DFT results

W5NbTa2C2N6 in I4mm | revTPSS (remark: doubtful: it includes the strain energy of another functional's geometry) | ΔHf -0.31 eV/atom
silver aluminum sulfide in P3m1 | DFT (PBE) (remark: doubtful: it includes the strain energy of another functional's geometry) | ΔHf -0.72 eV/atom
Ga2InSc3N6 in P2/m | PET-MAD-S 1.6 (machine-learned potential) | ΔHf -1.11 eV/atom
TaVC2 in P-6 | PET-OMAD-S (machine-learned potential) | ΔHf -0.08 eV/atom
indium disilicate in C2/m | DFT (PBEsol) | ΔHf -2.35 eV/atom
HfZrSe2Te2 in C2/m | DFT-LDA (remark: doubtful: it includes the strain energy of another functional's geometry) | ΔHf -1.08 eV/atom
ordered Mg0.5Zn0.5O in C2/m | RPBE+D3 (remark: doubtful: it includes the strain energy of another functional's geometry) | ΔHf -1.96 eV/atom
ordered ZrAs1.5P0.5 in Pm | PET-OMAD-S (machine-learned potential) | ΔHf -0.96 eV/atom
ScInAl2O6 in Cm | DFT (PBE) (remark: doubtful: it includes the strain energy of another functional's geometry) | ΔHf -2.61 eV/atom
MgCdZn2Si2O8 in C2/m | PBE+D3 | ΔHf -2.11 eV/atom
MnP2GeSe6 in C2, sheet, 1 layer | DFT (PBE) (remark: doubtful: it includes the strain energy of another functional's geometry) | ΔHf -0.21 eV/atom
rhombohedral bismuth selenide | PBEsol+D3(BJ) (remark: doubtful: it includes the strain energy of another functional's geometry) | ΔHf -0.36 eV/atom; vs expt.: formation enthalpy -140.2 kJ/mol
ordered Ba0.5Sr1.5CuO3 in C2 | MACE-MPA-0 (machine-learned potential) | ΔHf -2.16 eV/atom
ordered BaSe0.75S1.25 in P1 | WC | ΔHf -1.58 eV/atom
ordered ReW0.5Mo0.5Te4 in Pm | PBE+D3(BJ) | ΔHf -0.07 eV/atom
ordered In0.5Al1.5O3 in Cm | MACE-MPA-0 (machine-learned potential) | ΔHf -2.74 eV/atom
AlIn2P2Sb in I4mm | DFT (PBE) | ΔHf -0.01 eV/atom
ZrTa3C4 in P21/m | DFT (PBE) | ΔHf -0.75 eV/atom
GaInO3 in R3c | DFT-LDA | ΔHf -2.03 eV/atom
Cr2C in P-3m1 | SevenNet-l3i5 (machine-learned potential) | ΔHf -0.14 eV/atom
Al4BAs4Sb in Cm | PBE+D4 | ΔHf -0.17 eV/atom
Ag3NO4 in P-43n | DFT (PBE) | ΔHf 0.05 eV/atom
Ni2Fe3 in C2/m | WC (remark: doubtful: it includes the strain energy of another functional's geometry) | ΔHf 0.00 eV/atom
ordered Na0.75Li1.25Se in P-43m | MACE-MPA-0 (machine-learned potential) | ΔHf -1.15 eV/atom